We ran HSE06+D3 on HgSbO2I (P21/m) and found that its volume is 24.0 Å³/atom. We ran PET-MAD-S 1.6 (machine-learned potential) on GeSi₃ (Cmcm, no. 63) (ε_biax = -2.25% in the (001) plane) and found that its volume is 20.1 Å³/atom. When AuAlS₂ (P2/c, no. 13) (+2.25% [001] uniaxial strain) is calculated with r²SCAN+rVV10, the volume is 18.8 Å³/atom. When Mg₃Ru₂Ag (P4/mmm, no. 123) is calculated with DFT (r2SCAN), the volume is 16.3 Å³/atom. When Li₂PbGeS₄ (I-42m, no. 121) is calculated with PET-OMat-S (machine-learned potential), the volume is 21.4 Å³/atom. We ran rMS-RPBEl on AgAs (P-3m1) and found that its volume is 21.9 Å³/atom. When VMoGe₄ (C2/m, no. 12) is calculated with HSE12, the volume is 14.4 Å³/atom. We ran hybrid DFT (HSE06) on AlVO₄ (F-43m, no. 216) and found that its volume is 20.8 Å³/atom. We ran DFT-LDA on ZrGe₃S₂Se₆ (Pm, no. 6) and found that its volume is 21.7 Å³/atom. We ran DFT (PBEsol) on Y₂VSbO₈ (I-4m2, no. 119) and found that its volume is 13.9 Å³/atom. When Sn₃Si₇ (I-4m2, no. 119) (ε_biax = -0.5% in the (001) plane) is calculated with MS1, the volume is 23.8 Å³/atom. When Mg3ZnSi2O8 (P-3m1) is calculated with PET-OMat-S+D3(BJ) (machine-learned potential), the volume is 10.5 Å³/atom.